First-principles data

When the etch step (*O)3Si(CH3) + HF(g) + H2O(g) → (*O)2SiF(CH3) + *OH + H2O(g) (HF breaking the Si-O back bond, with H2O as the proton's relay) on amorphous SiO2 with 4.1 Si-CH3 per nm² (at the Si that starts bonded to O at 1.61, O at 1.64, O at 1.66 and C at 1.84 Å, whose 1.66 Å bond breaks, 1.45 nm² cell) is calculated with HSE06-D3(BJ)//r²SCAN+rVV10 (remark: one patch of a glass that a learned potential made; one site of one small amorphous model), the computed thin-slab bandgap (before the etch step, surface states included) is 6.96 eV, the energy of the highest occupied state of the initial slab, referenced to vacuum is -7.94 eV, the position of the slab's lowest empty level prior to reaction, with the vacuum level set to zero is -0.98 eV and the computed electronic gap of the thin slab model at the TS geometry, counting surface states is 6.60 eV.
When the reaction Ga(CH3)3(g) + H* → Ga(CH3)2* + CH4(g) (exchange with a surface group; the two bonds swap partners) at a surface Si atom on H-covered Si(110) (1.25 nm² cell) is calculated with HSE06-D3(BJ)//r²SCAN+rVV10 (remark: its k-points omit Γ, so the gap may be too wide), the computed electronic gap of the thin slab model with its surface states prior to the reaction step is 2.51 eV, the energy of the slab's highest occupied state with respect to vacuum prior to reaction is -5.53 eV, the slab ε_LUMO referenced to the vacuum level (before reaction) is -3.02 eV, the computed E_gap (thin slab, incl. surface states, TS) is 2.46 eV, the computed electronic gap of the thin slab model with its surface states following the reaction and release of any volatile product is 2.46 eV and the top of the slab's occupied states referenced to vacuum after the step once any gaseous product has left is -5.35 eV.